Calculated properties

bare p(2x2) Si(100) slab with buckled Si–Si dimers, gain peak (mostly the umbrella of CH3 bonded to Si) in the infrared difference spectrum (after less before, reacting groups only, field normal to the surface, 20 cm-1 line width) of the step SiMe3(NMe2) → SiMe3* + NMe2*, 1.2 nm² cell by r²SCAN+rVV10 (remark: not checked against measurements; the product may have lower forms) → IR intensity gain per cell, expressed as a single line of equal peak height 5.5 km/mol
α-cristobalite SiO2(101) with 4.9 single silanols per nm², gain peak (mostly the O-H stretch of weakly hydrogen-bonded OH bonded to Si) in the infrared difference spectrum (after less before, reacting groups only, field normal to the surface, 20 cm-1 line width) of the step Ga-O-H* + HfCl4 → Ga-O-HfCl3* + HCl (earlier: GaMe3 binds at O-H and loses Me as CH4, then H2O replaces the grafted group's Me with OH, releasing CH4 (twice)), 1.6 nm² cell by r²SCAN+rVV10 (remark: not checked against measurements; the product may have lower forms) → IR intensity gain per cell, expressed as a single line of equal peak height 20 km/mol